Computed values

cubic SrTiO3 [Pm-3m], +1.2% biaxial strain in the (111) plane by mBEEF → E_strain 3.584 meV/atom, mean in-plane stress (negative in compression) 4.441 GPa
SrCu2O3 [Cmmm], ε_[001] = -1.5%, uniaxial by MACE-MPA-0 (machine-learned potential) → E_strain 0.910 meV/atom, tension-positive uniaxial stress -1.429 GPa
Zr4In2AlGa [Cmmm], -1% isotropic strain within the (001) plane by r²SCAN → E_strain 2.943 meV/atom, mean in-plane stress (negative in compression) -2.208 GPa
BaRh3Zn2 [P6/mmm], -1.2% isotropic strain within the (0001) plane by LDA → E_strain 3.826 meV/atom, mean in-plane stress (negative in compression) -2.900 GPa